Computed values

With HSE06+D3, we obtain for BCl (P4_2/nmc) a calculated minimum direct band gap of 4.380 eV.